Simulation summary

ZrSn2Se6 [C2/m]; PBE+D3(BJ); mean atomic volume 25.4 Å³ per atom